Calculated properties

* Ti4CSb2P (space group P-3m1), Pb-for-Sb substitution (PbSb), 1 in 8: r²SCAN D(E) averaged from about 0.4 eV below to about 0.4 eV above EF 0.600 states/eV per atom
* Ta2WMoSe8 (space group P3m1), P-for-Se substitution (PSe) (site 1 of 8), 1 in 24: optB88-vdW D(E) averaged from about 0.4 eV below to about 0.4 eV above EF 0.357 states/eV per atom
* Ta2W2Ru (space group I4/mmm): MS2 D(E) averaged from about 0.4 eV below to about 0.4 eV above EF 0.719 states/eV per atom
* Ba2F5 (space group Ibam), Cl substituting for F (site 2 of 3), 10% Cl: optB88-vdW D(E) averaged from about 0.4 eV below to about 0.4 eV above EF 0.501 states/eV per atom
* MoIrCo3Ni3 (space group P-4m2): r²SCAN D(E) averaged from about 0.4 eV below to about 0.4 eV above EF 0.991 states/eV per atom, spin polarization P close to the Fermi level -7.50 %, largest atomic spin magnetic moment 1.812 μB
* Ti6Ir7Al16 (space group Fm-3m), Ni-for-Al substitution (NiAl) (13-fold site), 1 in 16: r²SCAN D(E) averaged from about 0.4 eV below to about 0.4 eV above EF 0.577 states/eV per atom
* HfPt9Zn2 (space group P4/mmm), neutral Hf antisite on the Zn site (HfZn), 24-atom cell: PBEsol D(E) averaged from about 0.4 eV below to about 0.4 eV above EF 0.582 states/eV per atom
* D019 Fe3Sn (space group P63/mmc), Si-for-Sn substitution (SiSn), 16.7% Si: r²SCAN D(E) averaged from about 0.4 eV below to about 0.4 eV above EF 0.542 states/eV per atom, spin polarization P close to the Fermi level -31.35 %, net spin magnetisation per cell 47.41 μB, largest atomic spin magnetic moment 2.783 μB
* MgCu4Zn3 (space group P4/mmm), Ga-for-Zn substitution (GaZn) (site 3 of 3), 1 in 12: PBEsol D(E) averaged from about 0.4 eV below to about 0.4 eV above EF 0.253 states/eV per atom
* YCu3O4 (space group Pm-3n), F-for-O substitution (FO), 1 in 16: WC D(E) averaged from about 0.4 eV below to about 0.4 eV above EF 0.385 states/eV per atom
* boron carbide (B13C2): r²SCAN D(E) averaged from about 0.4 eV below to about 0.4 eV above EF 0.212 states/eV per atom
* Sc3TlB (space group R-3m), Se substituting for B, 1 in 7: r²SCAN D(E) averaged from about 0.4 eV below to about 0.4 eV above EF 0.663 states/eV per atom
* Cu2Au2InSb (space group Imm2): TASK D(E) averaged from about 0.4 eV below to about 0.4 eV above EF 0.260 states/eV per atom
* LaScRhSi2 (space group I-4m2), Al-for-Si substitution (AlSi), 1 in 10: r²SCAN+SOC D(E) averaged from about 0.4 eV below to about 0.4 eV above EF 0.415 states/eV per atom
* MnRhAsO (space group P4/nmm), Cl-for-O substitution (ClO), 1 in 8: HSE06 D(E) averaged from about 0.4 eV below to about 0.4 eV above EF 0.102 states/eV per atom, spin polarization P close to the Fermi level 0.41 %, net spin magnetisation per cell 0.202 μB, largest atomic spin magnetic moment 4.197 μB
* La3Pt7Ag2 (space group C2/m): rev-vdW-DF2 D(E) averaged from about 0.4 eV below to about 0.4 eV above EF 0.562 states/eV per atom
* SrPbAl2O6 (space group Fm-3m): HSE06 D(E) averaged from about 0.4 eV below to about 0.4 eV above EF 0.373 states/eV per atom, GH 59.52 GPa, polycrystalline Young's modulus (Hill) 160.2 GPa, frequency of the highest optical mode at Γ in the computed cell 788.8 cm-1, Poisson's ratio from the Hill-averaged bulk and shear moduli 0.346, longitudinal wave speed cL in a polycrystal 6.019 km s⁻¹
* LaRh2P2 (space group P3221): SCAN+rVV10 D(E) averaged from about 0.4 eV below to about 0.4 eV above EF 0.543 states/eV per atom
* Zr4Co7Ge6 (space group Im-3m), Ir-for-Co substitution (IrCo) (6-fold site), 1 in 14: r²SCAN D(E) averaged from about 0.4 eV below to about 0.4 eV above EF 0.504 states/eV per atom
* Ta2Si (space group I4/mcm), Re substituting for Si, 1 in 8: r²SCAN+SOC D(E) averaged from about 0.4 eV below to about 0.4 eV above EF 0.565 states/eV per atom
* PdTe2 (space group P-3m1): PBEsol D(E) averaged from about 0.4 eV below to about 0.4 eV above EF 0.485 states/eV per atom
* V3Ni4Si4 (space group Immm): r²SCAN (remark: doubtful: a missing or small moment may come from starting with too little spin, or none) D(E) averaged from about 0.4 eV below to about 0.4 eV above EF 0.776 states/eV per atom
* Ta2NbN3 (space group P63/mmc), neutral B interstitial defect (B(i)), 48-atom cell: HSE06 D(E) averaged from about 0.4 eV below to about 0.4 eV above EF 0.238 states/eV per atom
* Nb6CP2 (space group C2/m), neutral Nb vacancy (15-fold site), 27-atom cell: HSEsol D(E) averaged from about 0.4 eV below to about 0.4 eV above EF 0.336 states/eV per atom